DFT results

r2SCAN meta-GGA run on NaRaCoH6 in F-43m finished: electronic permittivity = 3.45, lowest optical vibration at Γ = 96 cm⁻¹, highest vibration at Γ, with the longitudinal shift = 1788 cm⁻¹
r2SCAN meta-GGA run on Rb3UTaO7 in #63 finished: electronic permittivity = 3.95, lowest optical vibration at Γ = 52 cm⁻¹, highest vibration at Γ, with the longitudinal shift = 849 cm⁻¹, lowest polar vibration = 89 cm⁻¹, static birefringence = 1.95
r2SCAN meta-GGA run on CaZn(SeCN)4 in #2 finished: electronic permittivity = 3.51, lowest optical vibration at Γ = -24 cm⁻¹, highest vibration at Γ, with the longitudinal shift = 2189 cm⁻¹
r2SCAN meta-GGA run on Al2TeS4 in C2/m finished: electronic permittivity = 6.38
r2SCAN meta-GGA run on SrS4O13 in #1 finished: electronic permittivity = 2.17, lowest optical vibration at Γ = 37 cm⁻¹, highest vibration at Γ, with the longitudinal shift = 1490 cm⁻¹, total width of the hyperbolic ranges = 470 cm⁻¹, lowest polar vibration = 120 cm⁻¹
r2SCAN meta-GGA run on KNa2B3O6 in #14 finished: electronic permittivity = 2.34, lowest optical vibration = 50 cm⁻¹, highest vibration at Γ, with the longitudinal shift = 1574 cm⁻¹, polar coupling factor 1/ε∞ − 1/ε0 = 0.286
r2SCAN meta-GGA run on potassium uranate (K2UO4) in #139 finished: electronic permittivity = 3.56, lowest optical vibration at Γ = 100 cm⁻¹, highest vibration at Γ, with the longitudinal shift = 782 cm⁻¹, lowest polar vibration = 100 cm⁻¹, static birefringence = 1.38
r2SCAN meta-GGA run on RbSrCl3 in #62 finished: electronic permittivity = 2.46
r2SCAN meta-GGA run on molybdic oxide (MoO3) in #6 finished: electronic permittivity = 5.06; vs experiment: MoO3 (Pnma): electronic permittivity 5.7
r2SCAN meta-GGA run on LiBe2F5 in C2 finished: electronic permittivity = 1.82
r2SCAN meta-GGA run on Cs2NiI6 in #139 finished: electronic permittivity = 9.98
r2SCAN meta-GGA run on ScTiTaO6 in #102 finished: electronic permittivity = 5.51, lowest optical vibration at Γ = -8 cm⁻¹, highest vibration at Γ, with the longitudinal shift = 841 cm⁻¹
r2SCAN meta-GGA run on lithium antimonide (Li3Sb) in #225 finished: electronic permittivity = 8.70, lowest optical vibration at Γ = 164 cm⁻¹, highest vibration at Γ, with the longitudinal shift = 342 cm⁻¹, mean frequency of the polar vibrations = 165 cm⁻¹
r2SCAN meta-GGA run on TbSiBO5 in #14 finished: electronic permittivity = 3.17, lowest optical vibration = 95 cm⁻¹, highest vibration at Γ, with the longitudinal shift = 1264 cm⁻¹, width of negative permittivity between 770 and 1250 cm⁻¹ = 1 cm⁻¹
r2SCAN meta-GGA run on LiBH4 in P212121 finished: electronic permittivity = 2.46, lowest optical vibration at Γ = 106 cm⁻¹, highest vibration at Γ, with the longitudinal shift = 2495 cm⁻¹, mean frequency of the polar vibrations = 211 cm⁻¹
r2SCAN meta-GGA run on Li2MgGeO4 in P4122 finished: electronic permittivity = 3.28, lowest optical vibration at Γ = 149 cm⁻¹, highest vibration at Γ, with the longitudinal shift = 773 cm⁻¹, lowest polar vibration = 149 cm⁻¹, static birefringence = 1.55
r2SCAN meta-GGA run on sodium magnesium fluoride (NaMgF3) in #221 finished: electronic permittivity = 1.87, lowest optical vibration at Γ = -47 cm⁻¹, highest vibration at Γ, with the longitudinal shift = 647 cm⁻¹
r2SCAN meta-GGA run on potassium tin tribromide (KSnBr3) in #161 finished: electronic permittivity = 4.12
r2SCAN meta-GGA run on rubidium germanium bromide (RbGeBr3) in #161 finished: electronic permittivity = 5.07
r2SCAN meta-GGA run on KCdScTe3 in #63 finished: electronic permittivity = 7.18, lowest optical vibration = 35 cm⁻¹, highest vibration at Γ, with the longitudinal shift = 230 cm⁻¹, largest principal Born charge of Sc = 5.03 e, largest principal refractive index = 2.88
r2SCAN meta-GGA run on Zr7O9F10 in Pbam finished: electronic permittivity = 3.50
r2SCAN meta-GGA run on Li2BeH4 in Fd-3m finished: electronic permittivity = 3.69, lowest optical vibration at Γ = 132 cm⁻¹, highest vibration at Γ, with the longitudinal shift = 1634 cm⁻¹
r2SCAN meta-GGA run on Sm2Hf2O7 pyrochlore finished: electronic permittivity = 4.27, lowest optical vibration at Γ = 39 cm⁻¹, highest vibration at Γ, with the longitudinal shift = 784 cm⁻¹, mean frequency of the polar vibrations = 131 cm⁻¹
r2SCAN meta-GGA run on NaLiO in #194 finished: electronic permittivity = 2.77, lowest optical vibration at Γ = 167 cm⁻¹, highest vibration at Γ, with the longitudinal shift = 706 cm⁻¹, lowest polar vibration = 186 cm⁻¹, static birefringence = 1.51